hybrid DFT (HSE06) predicts that PbRu$_2$O$_6$ [P$\bar{3}$1m, no. 162] (remark: doubtful: it includes the strain energy of another functional's geometry) has a ΔE$_f$ of -0.80 eV atom⁻¹. HSEsol gives Ga$_2$Al$_2$N$_3$P [R3m, no. 160] a DOS within ~0.4 eV of E$_F$ of 0.071 states/eV per atom. hybrid DFT (HSE06) gives Sb substituting for Ge (site 2 of 2) in Mg3In2Ge3N8 [P-4] (1 in 6) a calculated widest band gap in the vicinity of the Fermi level of 1.879 eV and a calculated HOMO-LUMO energy gap ΔE$_{HL}$ of 0.000 eV. DD-r2SCANH predicts that the point defect Au$_{Bi}$ in SrBi$_2$O$_6$ [P$\bar{3}$1m, no. 162] (1 of 6 replaced) has a calculated widest band gap in the vicinity of the Fermi level of 4.024 eV and a calculated HOMO-LUMO energy gap ΔE$_{HL}$ of 4.024 eV. In the lab, undoped SrBi2O6 (P-31m) shows an optical gap of 2.0 eV (diffuse reflectance).